When Hf3Ta4N7 [C2/m] is calculated with MACE-MPA-0 (machine-learned potential), the K_0 is 315 GPa.
We ran PET-OMat-S (machine-learned potential) on hexagonal NpB2 [P6/mmm] and found that its K_0 is 199 GPa.
When cubic LiLuNiGe [F-43m] is calculated with PBEsol, the K_0 is 105 GPa.
We ran MACE-MPA-0 (machine-learned potential) on rhombohedral Fe3Ni4 [R3] and found that its K_0 is 176 GPa.
When orthorhombic FeCo3B2 [Fmm2] is calculated with PET-OMat-S (machine-learned potential), the K_0 is 250 GPa.
We ran MACE-MPA-0 (machine-learned potential) on rhombohedral Ba4IrSe6 [R-3c] and found that its K_0 is 27 GPa.
We ran PBEsol+D3(BJ) on trigonal MgSnBr6 [P312] and found that its K_0 is 38 GPa.
We ran MEAM (force field) on monoclinic MnFe2Co3 [C2/m] and found that its K_0 is 196 GPa.
We ran HSE06 on orthorhombic CdFe2O4 [Imma] and found that its K_0 is 177 GPa.
We ran MACE-MPA-0 (machine-learned potential) on TaNbInSi [P-3m1] and found that its K_0 is 123 GPa.
When Fr4CaP2 [R-3m] is calculated with PET-MAD-S 1.6 (machine-learned potential), the K_0 is 14 GPa.
We ran r²SCAN on AsInO3 [Pnma] and found that its K_0 is 125 GPa.
When tetragonal NbTiPt6 [P4/mmm] is calculated with MACE-MPA-0 (machine-learned potential), the K_0 is 247 GPa.
When CsTcF6 [R-3m] is calculated with MACE-MPA-0 (machine-learned potential), the K_0 is 16 GPa.
We ran MACE-MPA-0 (machine-learned potential) on triclinic GaSeO [P1] (remark: doubtful) and found that its K_0 is 60 GPa.
We ran PBEsol on L12 ZrAl3 [Pm-3m] and found that its K_0 is 109 GPa.
We ran r²SCAN on V3AlN2 [P63/mmc] and found that its K_0 is 224 GPa.
We ran PET-OMat-S (machine-learned potential) on tetragonal Hf2Ir2Co2ZnIn [P-4m2] and found that its K_0 is 175 GPa.
When cubic RbKCdTe [F-43m] is calculated with PBEsol, the K_0 is 16 GPa.
We ran GFN1-xTB (tight binding) on tetragonal MoRu8 [I4/mmm] and found that its K_0 is 186 GPa.
When tetragonal TiAg [P4/mmm] is calculated with EAM (force field), the K_0 is 113 GPa.
We ran PET-OMat-S (machine-learned potential) on orthorhombic In2GaSbN4 [Amm2] and found that its K_0 is 106 GPa.
When TaFe4Au [F-43m] is calculated with PBEsol, the K_0 is 243 GPa.
When monoclinic Cu4Pb2SeSTe4 [Cm] is calculated with PET-OMAD-S (machine-learned potential), the K_0 is 50 GPa.
We ran PET-MAD-S 1.6 (machine-learned potential) on KLiZnS2 [I-4m2] (on the lattice of RbLiZnS2) and found that its K_0 is 25 GPa.
We ran PET-OMat-S (machine-learned potential) on orthorhombic MnIrNiAl [Pmmm] (remark: doubtful: it relaxed to a cell whose proportions differ from the given one's by over 8%) and found that its K_0 is 189 GPa.
We ran PBEsol on tetragonal TiPd [P4/nmm] (at the lattice parameters of TiAg) and found that its K_0 is 92 GPa.
We ran PBEsol on cubic RbKZnTe [F-43m] (at the lattice parameters of RbKHgTe) and found that its K_0 is 15 GPa.
We ran PET-OMat-S (machine-learned potential) on tetragonal Mn2Fe3Al [P4/mmm] and found that its K_0 is 206 GPa.
When cubic NiTaF6 [Fm-3m] is calculated with MACE-MPA-0 (machine-learned potential), the K_0 is 66 GPa.
When Ni7Cu3 [C2/m] is calculated with MACE-MPA-0 (machine-learned potential), the K_0 is 174 GPa.
We ran r²SCAN on orthorhombic ZrV2S [Cmcm] and found that its K_0 is 176 GPa.